CuGaSiSe4 [I-4], (100) surface by DFT-r2SCAN (remark: may be polar) → surface formation energy 0.90 J/m²
monoclinic sodium metathioantimonite (NaSbS2) [C2/m, monoclinic], (001) surface plane by r2SCAN+rVV10 (remark: perhaps lowered by a distortion) → surface formation energy 0.35 J/m²
trigonal Na7Cd2 intermetallic [P-3m1, trigonal], (01-11) surface plane by r2SCAN+rVV10 → surface formation energy 0.33 J/m²
tetragonal ThHg6 intermetallic [P4/mmm, tetragonal], (101) surface plane by DFT-r2SCAN → surface formation energy 0.66 J/m²
BaSr2Au2 [P21/m], (10-1) surface by DFT-r2SCAN → surface formation energy 0.42 J/m²
cubic ordered InSb0.125As0.875(331) [F-43m, cubic] by DFT-r2SCAN → surface formation energy 0.68 J/m²
trigonal scandium hafnium nitride (ScHfN) [P3m1, trigonal], (10-13) surface plane by DFT-r2SCAN → surface formation energy 1.76 J/m²
tetragonal barium bismuth oxide (Ba8Bi4O3) [I4/mmm, tetragonal], (001) surface plane by r2SCAN+rVV10 → surface formation energy 0.33 J/m²
spinel CdSc2S4(310) by DFT-r2SCAN → surface formation energy 0.76 J/m²
tetragonal Ba2PdGa7 intermetallic [P-4m2, tetragonal], (103) surface plane by DFT-r2SCAN → surface formation energy 0.77 J/m²
Na5AsSe4Br2 [Amm2], (100) surface by r2SCAN+rVV10 → surface formation energy 0.33 J/m²
Ni3PdSi4 [P21/m], (001) surface, no spin by DFT-r2SCAN → surface formation energy 1.68 J/m²